PaZrN3 (C2/m); r2SCAN; Pa 6d PDOS per atom integrated over occupied states: 1.8; band center ε_6d − E_VBM of occupied Pa states: -3.44 eV; Pa 5f PDOS per atom integrated over occupied states: 1.6; band center ε_5f − E_VBM of occupied Pa states: -1.80 eV; Zr 4d PDOS per atom integrated over occupied states: 2.0; band center ε_4d − E_VBM of occupied Zr states: -3.03 eV
MgZrPd2Bi2 (I-42d); r2SCAN; Zr 4d PDOS per atom integrated over occupied states: 2.9; band center ε_4d − EF of occupied Zr states: -2.72 eV; Pd 4d PDOS per atom integrated over occupied states: 9.3; band center ε_4d − EF of occupied Pd states: -4.09 eV; Bi 6s PDOS per atom integrated over occupied states: 1.7; band center ε_6s − EF of occupied Bi states: -11.76 eV
La3RhAu (Cmcm); r2SCAN; Au 5d PDOS per atom integrated over occupied states: 9.5; band center ε_5d − EF of occupied Au states: -4.95 eV
Zn2(TeO3)Br2 (Pccn); r²SCAN+rVV10; Zn 3d PDOS per atom integrated over occupied states: 9.9; band center ε_3d − E_VBM of occupied Zn states: -4.84 eV; Te 5s PDOS per atom integrated over occupied states: 1.4; band center ε_5s − E_VBM of occupied Te states: -8.47 eV; Te 5p PDOS per atom integrated over occupied states: 1.9; band center ε_5p − E_VBM of occupied Te states: -4.32 eV
K4ZnBi2 (C222_1); r²SCAN+rVV10; K 3p PDOS per atom integrated over occupied states: 6.0; band center ε_3p − E_VBM of occupied K states: -14.78 eV; Zn 3d PDOS per atom integrated over occupied states: 10; band center ε_3d − E_VBM of occupied Zn states: -6.89 eV; Bi 6s PDOS per atom integrated over occupied states: 1.8; band center ε_6s − E_VBM of occupied Bi states: -9.76 eV
Y2VRu3 (Cmmm); r2SCAN; Y 4d PDOS per atom integrated over occupied states: 2.1; band center ε_4d − EF of occupied Y states: -2.27 eV; V 3d PDOS per atom integrated over occupied states: 3.7; band center ε_3d − EF of occupied V states: -2.41 eV; Ru 4d PDOS per atom integrated over occupied states: 7.4; band center ε_4d − EF of occupied Ru states: -2.21 eV
AgTaWO6 (R3); r2SCAN; Ag 4d PDOS per atom integrated over occupied states: 9.9; band center ε_4d − E_VBM of occupied Ag states: -1.19 eV; Ta 5d PDOS per atom integrated over occupied states: 2.3; band center ε_5d − E_VBM of occupied Ta states: -4.37 eV; W 5d PDOS per atom integrated over occupied states: 3.0; band center ε_5d − E_VBM of occupied W states: -5.04 eV
AgCuF4 (P2_1/c); r²SCAN+U; Ag 4d PDOS per atom integrated over occupied states: 9.3; band center ε_4d − E_VBM of occupied Ag states: -2.24 eV; Cu 3d PDOS per atom integrated over occupied states: 9.1; band center ε_3d − E_VBM of occupied Cu states: -2.90 eV; F 2p PDOS per atom integrated over occupied states: 5.7; band center ε_2p − E_VBM of occupied F states: -3.25 eV
La2YZn2Ga2 (R-3m); r2SCAN; Zn 3d PDOS per atom integrated over occupied states: 9.9; band center ε_3d − EF of occupied Zn states: -7.61 eV; Ga 4s PDOS per atom integrated over occupied states: 1.2; band center ε_4s − EF of occupied Ga states: -6.74 eV; Ga 4p PDOS per atom integrated over occupied states: 2.8; band center ε_4p − EF of occupied Ga states: -2.30 eV
ordered RbTe0.5S0.5 (Pnma); r²SCAN+rVV10; S 3p PDOS per atom integrated over occupied states: 5.0; band center ε_3p − E_VBM of occupied S states: -1.83 eV
Y3RhAl3Sn2 (P-62m); r2SCAN; Sn 5s PDOS per atom integrated over occupied states: 1.2; band center ε_5s − EF of occupied Sn states: -8.19 eV; Sn 5p PDOS per atom integrated over occupied states: 3.0; band center ε_5p − EF of occupied Sn states: -2.90 eV
La2Ni9Sb (Cmmm); r2SCAN; Sb 5s PDOS per atom integrated over occupied states: 1.5; band center ε_5s − EF of occupied Sb states: -10.84 eV; Sb 5p PDOS per atom integrated over occupied states: 3.6; band center ε_5p − EF of occupied Sb states: -4.56 eV
Ti2VSbN (Cmcm); r2SCAN; Ti 3d PDOS per atom integrated over occupied states: 2.9; band center ε_3d − EF of occupied Ti states: -2.28 eV; V 3d PDOS per atom integrated over occupied states: 3.8; band center ε_3d − EF of occupied V states: -1.91 eV; Sb 5s PDOS per atom integrated over occupied states: 1.6; band center ε_5s − EF of occupied Sb states: -10.71 eV
Hf6RhAs2 (P-62m); r2SCAN; Hf 5d PDOS per atom integrated over occupied states: 3.1; band center ε_5d − EF of occupied Hf states: -2.15 eV; Rh 4d PDOS per atom integrated over occupied states: 8.2; band center ε_4d − EF of occupied Rh states: -3.61 eV; As 4s PDOS per atom integrated over occupied states: 1.5; band center ε_4s − EF of occupied As states: -12.01 eV
La2AgAl4Si3 (P-4m2); r2SCAN; La 5d PDOS per atom integrated over occupied states: 2.4; band center ε_5d − EF of occupied La states: -2.63 eV; La 4f PDOS per atom integrated over occupied states: 0.2; band center ε_4f − EF of occupied La states: -1.57 eV; Ag 4d PDOS per atom integrated over occupied states: 9.7; band center ε_4d − EF of occupied Ag states: -6.03 eV
Hf2Ta2C3 (C2/m); r2SCAN; Hf 5d PDOS per atom integrated over occupied states: 2.9; Ta 5d PDOS per atom integrated over occupied states: 3.7; C 2p PDOS per atom integrated over occupied states: 3.3; band center ε_2p − EF of occupied C states: -4.45 eV
C13H18N2O4 (P-1); r²SCAN+rVV10; C 2p PDOS per atom integrated over occupied states: 2.8; band center ε_2p − E_VBM of occupied C states: -4.34 eV; H 1s PDOS per atom integrated over occupied states: 0.7; band center ε_1s − E_VBM of occupied H states: -4.56 eV; O 2p PDOS per atom integrated over occupied states: 4.6; band center ε_2p − E_VBM of occupied O states: -3.34 eV
Rh4CuGe2 (R-3m); r2SCAN; Rh 4d PDOS per atom integrated over occupied states: 8.4; band center ε_4d − EF of occupied Rh states: -2.48 eV; Cu 3d PDOS per atom integrated over occupied states: 9.7; band center ε_3d − EF of occupied Cu states: -2.75 eV; Ge 4s PDOS per atom integrated over occupied states: 1.4; band center ε_4s − EF of occupied Ge states: -9.58 eV
NiPtTe4 (P2/m); r²SCAN+rVV10; Te 5p PDOS per atom integrated over occupied states: 4.1; band center ε_5p − EF of occupied Te states: -3.75 eV
Ca2GaSn2 (P4/mbm); r2SCAN; Sn 5p PDOS per atom integrated over occupied states: 3.3; band center ε_5p − EF of occupied Sn states: -2.39 eV
Y3NiSn3 (C2/m); r2SCAN; Y 4d PDOS per atom integrated over occupied states: 2.1; band center ε_4d − EF of occupied Y states: -1.93 eV; Ni 3d PDOS per atom integrated over occupied states: 8.9; band center ε_3d − EF of occupied Ni states: -1.70 eV; Sn 5s PDOS per atom integrated over occupied states: 1.3; band center ε_5s − EF of occupied Sn states: -7.70 eV
La2Rh2Cd (P4/mbm); r2SCAN; Cd 4d PDOS per atom integrated over occupied states: 9.9; band center ε_4d − EF of occupied Cd states: -8.89 eV
Tl2CoI4 (P2_1/m); r²SCAN+U+rVV10; Tl 6s PDOS per atom integrated over occupied states: 2.0; band center ε_6s − E_VBM of occupied Tl states: -3.98 eV; Tl 6p PDOS per atom integrated over occupied states: 0.9; Co 3d PDOS per atom integrated over occupied states: 7.4; band center ε_3d − E_VBM of occupied Co states: -3.74 eV; I 5p PDOS per atom integrated over occupied states: 5.3
C8H4F3N (P2_1/c); r²SCAN+rVV10; F 2p PDOS per atom integrated over occupied states: 5.2; band center ε_2p − E_VBM of occupied F states: -5.20 eV